Relaxed structures from a DFT study of the aqueous cleavage of the Zr-O bond of Zr(OH)3-OZr(OH)3 (a cluster model of ZrO2) by HF; 1 further explicit water

They can include metastable forms and fragments. Learned potentials proposed many of the starting structures.

The reactants' complex (1 F, 9 H, 8 O and 2 Zr atoms, singlet), relaxed in B3LYP-D4 in a continuum of water:
20
pbc="F F F"
O -0.969 2.037 -1.328
Zr -0.054 2.116 0.475
O -1.406 1.539 1.797
O 0.887 3.821 0.883
O 1.233 0.637 0.29
Zr 1.11 -1.258 -0.239
O -0.634 -2.265 0.409
O 2.209 -1.831 -1.812
O 2.236 -2.141 1.141
F -2.397 -0.969 1.304
O -0.468 -0.543 -1.788
H -0.852 2.677 -2.047
H -1.819 0.65 1.706
H 0.66 4.468 1.566
H -0.494 -3.03 0.987
H 2.144 -1.434 -2.693
H 2.225 -2.263 2.099
H -1.593 -1.572 0.891
H -0.737 0.42 -1.744
H -1.28 -1.06 -1.898

The products' complex (1 F, 9 H, 8 O and 2 Zr atoms, singlet), relaxed in B3LYP-D4 in a continuum of water:
20
pbc="F F F"
O -0.597 2.572 -0.131
Zr -1.663 1.226 0.911
O -2.106 -0.237 -0.4
O -0.423 0.453 2.213
O -3.276 2.016 1.736
Zr 2.032 -0.668 -0.616
O 0.005 -1.614 -1.169
O 1.269 0.972 -1.398
O 1.607 -1.114 1.309
F 3.837 0.09 -0.183
O 2.766 -2.078 -1.83
H -0.945 3.371 -0.553
H -2.986 -0.566 -0.633
H 0.334 -0.134 1.95
H -0.833 -1.133 -0.89
H 0.638 1.615 -0.999
H 1.557 -2.014 1.663
H -0.122 -2.548 -0.943
H -3.511 2.073 2.674
H 2.416 -2.281 -2.71

An intermediate (1 F, 9 H, 8 O and 2 Zr atoms, singlet), relaxed in B3LYP-D4 in a continuum of water:
20
pbc="F F F"
O 2.536 0.451 -0.406
Zr 1.242 1.331 0.872
O 0.161 2.585 -0.288
O 2.007 2.084 2.542
O -0.019 -0.1 1.172
Zr -1.163 -1.298 -0.014
O -1.472 0.677 -1.262
O -2.975 -0.952 0.787
O -0.805 -3.047 0.89
F -1.801 -2.061 -1.784
O 0.82 -1.445 -1.245
H 3.466 0.24 -0.241
H -0.165 3.463 -0.044
H 1.862 1.827 3.464
H -0.948 1.481 -0.991
H -3.576 -0.224 0.573
H -0.069 -3.33 1.449
H -1.413 0.62 -2.228
H 1.556 -0.805 -1.035
H 0.756 -1.498 -2.211

An intermediate (1 F, 9 H, 8 O and 2 Zr atoms, singlet), relaxed in B3LYP-D4 in a continuum of water:
20
pbc="F F F"
O -2.123 -2.59 -0.358
Zr -0.461 -1.613 0.074
O 0.457 -1.635 -1.713
O -1.869 -0.032 0.741
O 0.863 -0.034 0.705
Zr 1.142 1.953 -0.2
O 2.706 2.31 0.995
O -0.753 2.253 0.568
O 1.38 0.989 -1.922
F 1.101 3.761 -1.073
O 0.395 -2.901 1.324
H -3.087 -2.587 -0.369
H 0.055 -2.018 -2.507
H -2.799 -0.057 0.469
H 1.118 -0.063 1.641
H -1.529 0.935 0.688
H 1.111 0.043 -1.982
H 3.592 1.932 0.892
H -0.035 -3.696 1.673
H -1.263 3.048 0.356
